{"formula": "TaCoIrAl", "sg": "F-43m", "xc": "r²SCAN", "log moment slope with log volume": 0.19, "hydrostatic bulk modulus [GPa]": 234}
{"formula": "CsMgTiBr6", "sg": "No. 5", "xc": "HSE06", "calculated band gap [eV]": 2.66}
{"formula": "ordered HgTe0.75Se0.25", "sg": "No. 31", "xc": "HSE06", "calculated band gap with spin-orbit coupling [eV]": 0.00}
{"formula": "Rh2TiSn", "sg": "No. 139", "xc": "r²SCAN", "nearest neighbours (Rh–Sn) [Å]": 2.75, "nearest neighbours (Rh–Ti) [Å]": 2.75}
{"formula": "GdIn", "sg": "No. 47", "xc": "r²SCAN", "largest spin moment within a sphere [μB]": 7.42}
{"formula": "SrCo3O(PO4)3", "sg": "P21/m", "xc": "r²SCAN+U", "mean Bader basin volume (Sr) [Å³]": 16.5, "mean Bader basin volume (Co) [Å³]": 8.2, "mean Bader basin volume (P) [Å³]": 2.8, "mean Bader basin volume (O) [Å³]": 14.4}
{"formula": "TaRhPt3", "sg": "No. 15", "xc": "r²SCAN", "interband ε2 (3 eV)": 27, "interband ε2 (5 eV)": 9.5}
{"formula": "C10H8BCl2N2", "sg": "No. 2", "xc": "r²SCAN+rVV10", "nearest neighbours (C–H) [Å]": 1.08, "nearest neighbours (C–N) [Å]": 1.35, "nearest neighbours (C–C) [Å]": 1.37, "nearest neighbours (B–N) [Å]": 1.51, "nearest neighbours (B–Cl) [Å]": 1.86}
{"formula": "Na3In2RhO6", "sg": "No. 12", "xc": "r²SCAN", "mean Bader basin volume (Na) [Å³]": 7.8, "mean Bader basin volume (In) [Å³]": 11.8, "mean Bader basin volume (Rh) [Å³]": 12.4, "mean Bader basin volume (O) [Å³]": 13.7}
{"formula": "Y4PI5", "sg": "No. 12", "xc": "r²SCAN+rVV10", "resistivity times mean free path along worst axis [×10⁻¹⁶ Ω m²]": 277}
{"formula": "GaMo3Te3", "sg": "No. 176", "xc": "r²SCAN+rVV10", "interband ε2 (0.5 eV)": 0.03, "interband ε2 (0.75 eV)": 0.76, "interband ε2 (1 eV)": 1.7, "interband ε2 (1.25 eV)": 7.1, "interband ε2 (1.5 eV)": 9.0, "interband ε2 (2 eV)": 22}
{"formula": "Ca2AgAu4Si3", "sg": "P-4m2", "xc": "r²SCAN", "width of hyperbolic range [eV]": 0.00, "mean interband ε2 from 800 to 2500 nm": 26}
{"formula": "C11H15N5O2", "sg": "No. 2", "xc": "r²SCAN+rVV10", "electrons per atom (filled shells, N 2p)": 3.7, "band centre from the valence band top (filled shells, N 2p) [eV]": -4.93}
{"formula": "TiPt8Zn2", "sg": "No. 12", "xc": "r²SCAN", "field gradient Vzz (Ti) [×10²¹ V/m²]": -1.01, "field gradient's asymmetry (Ti)": 0.98, "quadrupole coupling size (Ti) [MHz]": 6.01, "highest NQR line (Ti) [MHz]": 1.15, "field gradient Vzz (Zn) [×10²¹ V/m²]": -2.26, "field gradient's asymmetry (Zn)": 0.50}
{"formula": "AsP", "sg": "P2/m", "xc": "r²SCAN+rVV10", "formation energy [eV/atom]": 0.04}
{"formula": "Y2RuCuC", "sg": "No. 123", "xc": "r²SCAN", "electrons per atom (filled shells, C 2p)": 3.3, "band centre from the Fermi level (filled shells, C 2p) [eV]": -3.43}